Simulation summary

r²SCAN predicts that Dy2O2(SO4) (C2/c) has a compression modulus of 138 GPa.
r²SCAN predicts that hexagonal AuIn (P63/mmc) has a compression modulus of 86 GPa.
r2SCAN+U gives triclinic Sr12Co10O27 (P1) a compression modulus of 102 GPa.
r²SCAN gives Sr2SiS4 (P21) a compression modulus of 35 GPa.
r²SCAN predicts that rhombohedral Y2Rh3Ge (R-3m) has a compression modulus of 148 GPa.
r²SCAN gives orthorhombic Ca2BiMnO6 (Cmc21) a compression modulus of 72 GPa.
r²SCAN predicts that Hf2ZrC2 (R-3m) has a compression modulus of 164 GPa.
r²SCAN predicts that tetragonal KPt4Ge2 (P42/mnm) has a compression modulus of 148 GPa.
r²SCAN gives cubic Fe3Co4Al (Im-3m) a compression modulus of 202 GPa.
r2SCAN+rVV10 gives tetragonal CuMg2InS4 (I-42m) a compression modulus of 68 GPa.
r²SCAN predicts that cubic Ga8SbAs7 (F-43m) has a compression modulus of 69 GPa.
r2SCAN+rVV10 gives zinc blende SnGe a compression modulus of 57 GPa.
r²SCAN predicts that InZr3N2 (P63/mmc) has a compression modulus of 169 GPa.
Experimentally, MnSiO3 (P21/c) has a bulk modulus of 102 GPa (clinopyroxene P21/c). r2SCAN+U predicts that manganese metasilicate clinopyroxene has a compression modulus of 83 GPa.
r2SCAN+U predicts that monoclinic La2NiZrO6 (P21/c) has a compression modulus of 159 GPa.
r²SCAN predicts that rhombohedral ZnScGaO4 (R3m) has a compression modulus of 185 GPa.
r²SCAN gives tetragonal FeCo5Ga2 (I4/mmm) a compression modulus of 180 GPa.
r2SCAN+D4 gives monoclinic CdS2O3·2H2O (P21/c) a compression modulus of 32 GPa.
r²SCAN gives tetragonal PrScGe (I4/mmm) a compression modulus of 69 GPa.
r²SCAN predicts that trigonal Au2ZnAl2 (P-3m1) has a compression modulus of 117 GPa.
r²SCAN gives rhombohedral Pd4Al3Ge (R3) a compression modulus of 161 GPa.
r2SCAN+rVV10 predicts that hexagonal Sc6FeAs2 (P-62m) has a compression modulus of 82 GPa.
r2SCAN+rVV10 gives trigonal Sc3TeI7 (P3m1) a compression modulus of 18 GPa.
GGA-PBEsol gives sinoite (disilicon dinitride oxide) a compression modulus of 125 GPa.
r²SCAN predicts that orthorhombic La2NiGaSn5 (Amm2) has a compression modulus of 66 GPa.
GGA-PBEsol predicts that orthorhombic Ba3Pd6Pb5 (Immm) has a compression modulus of 63 GPa.
r2SCAN+U gives BaV13O18 (P-1) a compression modulus of 156 GPa.
GGA-PBEsol gives Lu2Se (P63/mmc) a compression modulus of 67 GPa.
r²SCAN gives tetragonal Ba3LaAu4 (P4/mmm) a compression modulus of 43 GPa.
r²SCAN gives AsTe (Fm-3m) a compression modulus of 68 GPa.
r2SCAN+rVV10 gives rhombohedral TaSe (R-3m) a compression modulus of 59 GPa.
r2SCAN+rVV10 predicts that orthorhombic dysprosium aluminate has a compression modulus of 218 GPa.